polar o-Hf0.5Zr0.5O2 with 6.25% of the cations replaced by La and 1.56% of the O sites left vacant as compensation, (001) film, +1% biaxial strain, Hf15Zr15La2O63 SQS cell, homogeneous polarization switching via Pbcm with O crossing the cation planes | HSE06 on r2SCAN+rVV10 geometries (remark: not checked against measurements) | polarization reversal barrier: 173.2 meV per formula unit
wurtzite AlN with 16.7% Y on the cation sublattice, (0001) epitaxial film, +3% biaxial strain, alloy modeled by one Al40Y8N48 SQS, polarization reversal of 48 formula units along the lowest path found without constraints | DFT-r2SCAN (remark: not checked against measurements) | polarization reversal barrier: 51.6 meV per formula unit